{"compound": "hydrogen-covered 2×1 silicon (001) surface", "system": "band of the Si-B stretch of BH2 bonded to two Si (mixed with the motion of the slab's own bonds; the lower in wavenumber of 2 such; one mode per cell) at the reacting site after the step BH3(g) + H* → BH2* + H2(g) (at a surface Si atom), slab model with a cell area of 2.4 nm²", "method": "PBEsol", "remark": "the product may have lower forms", "harmonic normal-mode frequency [cm-1]": 487}